crystal & symmetry & method & other spins edge below the valence band top [eV] & other spins edge above the conduction band bottom [eV] \\
\hline
Rb₃VF₆ & C2/m & r²SCAN+U & 3.53 & 1.25 \\